Computed values

Sr3CoN3 (P63/m), at 600 K by DFT-r2SCAN → median free path (heat carriers) 21 nm, median speed (heat carriers) 2.7 km/s, median lifetime (heat carriers) 7.6 ps
cuprite-type Ag2O, hole-type charge carriers by HSE06 + SOC → Seebeck coefficient at 300 K (doping 1e+18 per cm³) 439 μV/K, Seebeck coefficient at 300 K (doping 1e+19 per cm³) 249 μV/K, Seebeck coefficient at 300 K (doping 1e+20 per cm³) 107 μV/K, Seebeck coefficient at 300 K (doping 1e+21 per cm³) 67 μV/K
Ba3In2O6 (#139) by DFT-r2SCAN → energy above hull 0.0 meV/atom, cohesive energy 4.95 eV/atom, density 6.41 g/cm³
Tl2CS3 (#15) by r2SCAN+rVV10 → mean phonon frequency (Tl) 43 cm-1, mean phonon frequency (C) 673 cm-1, mean phonon frequency (S) 229 cm-1